DFT results

1. FeTa2V (Fm-3m), (110) surface plane, slab thickness = 8.7 Å: HSE06 electronic density of states near the Fermi level (within about 0.2 eV) 0.550 states/eV per atom